Computed values

Calculations on tetragonal CoNiSi2Ge2 (P4mm) ((1,1) superlattice) with PET-OMat-S (machine-learned potential) yield an enthalpy of formation of -0.28 eV per atom. With PBEsol, we obtain for rhombohedral Cs2SnBr3Cl3 (R3m) ((1,1) superlattice) an electron band mass of 0.42 m_0. With SevenNet-0 (machine-learned potential), we obtain for tetragonal Sc2AlGaN4 (P4/mmm) ((1,1) superlattice) a B_0 of 218 GPa. With r²SCAN, we obtain for AlGaSb2 (P3m1) (3 + 3 superlattice) a calculated density of 4.837 g/cc, a mean nearest-neighbour (NN) spacing of 2.664 Å, a cell parameter a of 4.340 Å, a lattice constant c of 21.48 Å, an average distance between Ga and its 4 nearest neighbours of 2.663 Å and an average distance between Al and its 4 nearest neighbours of 2.671 Å. Calculations on orthorhombic Ti4Si2PbGe (Pmmm) ((1,1) superlattice) with r²SCAN (remark: doubtful: the cell's symmetry or starting geometry may have kept it from a lower structure) yield a DOS within ~0.4 eV of E_F of 0.608 states/eV per atom. With PBE+D3(BJ), we obtain for trigonal SnGeS3Se (P3m1) ((1,1) superlattice) a calculated density of 4.685 g/cc, a mean nearest-neighbour (NN) spacing of 2.534 Å, a cell parameter a of 3.581 Å, a lattice constant c of 11.70 Å, an average distance between Sn and its 6 nearest neighbours of 2.615 Å and an average distance between Ge and its 6 nearest neighbours of 2.471 Å. Calculations on orthorhombic HfScV2Al4Sb4 (C222) ((1,1) superlattice) with LDA yield a volume per atom of 18.2 Å³ per atom. With PET-OMAD-S (machine-learned potential), we obtain for monoclinic K2CdPbPSb (Pm) ((1,1) superlattice) a volume per atom of 34.0 Å³ per atom. With LDA, we obtain for cubic Nb3Hg (Pm-3n) an enthalpy of formation of 0.04 eV per atom. With PBE+D3(BJ), we obtain for a sheet of SnS2 (two layers, parallel, S over Sn) a theoretical E_gap of 1.36 eV. With r²SCAN+rVV10, we obtain for a two-dimensional structure of MoTe2 (parallel bilayer, Te-on-Te stacking) a bilayer binding energy of 0.204 J m-2. With PBEsol, we obtain for trigonal PtSeTe (P3m1) a cell parameter a of 3.915 Å, a lattice constant c of 4.924 Å, a calculated density of 10.20 g/cc, a mean nearest-neighbour (NN) spacing of 2.600 Å and an average distance between Pt and its 6 nearest neighbours of 2.611 Å. With r²SCAN+D3(BJ), we obtain for monoclinic HfSTe (C2/m) a DOS within ~0.4 eV of E_F of 0.130 states/eV per atom. With PET-OMAD-S (machine-learned potential), we obtain for tetragonal Li3PSe2S2 (P-42m) ((2,2) superlattice) a volume per atom of 20.7 Å³ per atom. Calculations on hexagonal BaAgAs (P6_3/mmc) with PBEsol yield a B_0 of 52 GPa. With r²SCAN, we obtain for a two-dimensional structure of CoTe2 (two monolayers in the same orientation, tellurium above cobalt) a DOS within ~0.2 eV of E_F of 0.501 states/eV per atom. Calculations on CoPd (R-3m) (2 + 2 superlattice) with PET-OMat-S (machine-learned potential) yield a volume per atom of 13.3 Å³ per atom. Calculations on ScInAlN3 (Cm) with PBE yield a cell parameter a of 5.916 Å, a b of 10.31 Å, a lattice constant c of 5.324 Å, a calculated density of 4.680 g/cc, a mean nearest-neighbour (NN) spacing of 1.987 Å and a β (conventional cell) of 90.14 °. Calculations on monoclinic Mg3Zn3SSe5 (Cm) ((1,1) superlattice) with r²SCAN yield an enthalpy of formation of -1.15 eV per atom. Calculations on hexagonal close-packed Ir with RPBE yield a DOS within ~0.4 eV of E_F of 1.264 states/eV per atom. With PBEsol, we obtain for orthorhombic CaLaPbSn5 (Pmmm) ((2,2) superlattice) a calculated density of 7.643 g/cc, a mean nearest-neighbour (NN) spacing of 3.318 Å, a cell parameter a of 4.755 Å, a b of 4.763 Å, a lattice constant c of 18.80 Å and an average distance between Ca and its 12 nearest neighbours of 3.333 Å. With r²SCAN, we obtain for Li2Ag3Au3 (P-6m2) (1 + 1 superlattice) a DOS within ~0.4 eV of E_F of 0.255 states/eV per atom. Calculations on tetragonal Eu4SeSTe2 (P4/mmm) ((1,1) superlattice) with HSE03 yield a maximum atom-resolved spin moment of 6.715 Bohr magnetons. Calculations on tetragonal Zn2STe (P-4m2) with PBEsol yield a hole conductivity effective mass (directional harmonic mean) of 0.231 m_0. With PBEsol, we obtain for a sheet of CdSc2Se4 (two layers, parallel, Se over Se) an electron affinity of 4.32 eV. With PBEsol, we obtain for tetragonal Al2SbAs (P-4m2) ((3,3) superlattice) an enthalpy of formation of -0.24 eV per atom. With PBEsol, we obtain for B2 LiMg a B_0 of 26 GPa. With optB88-vdW, we obtain for La2Pt4AlGeSi2 (P4mm) (1 + 1 superlattice) a DOS within ~0.4 eV of E_F of 0.507 states/eV per atom. With LDA, we obtain for a sheet of ZrTe2 (two layers, parallel, Te over a deeper Te) a DOS within ~0.2 eV of E_F of 0.326 states/eV per atom. With GFN1-xTB (tight binding), we obtain for rhombohedral Al2Ga2SbAs3 (R3m) a volume per atom of 23.9 Å³ per atom. Calculations on a two-dimensional structure of VPO3 (untwisted bilayer, O over a subsurface O site of the other layer) with r²SCAN+rVV10 (remark: doubtful: the cells may be in different spin or electronic states, so their differences needn't come from the stated change) yield an ionization potential (IP) of 5.06 eV. Calculations on orthorhombic YTaSiGe (Pmc2_1) ((1,1) superlattice) with r²SCAN+rVV10 (remark: doubtful: it includes the strain energy of another functional's geometry) yield an enthalpy of formation of -0.52 eV per atom.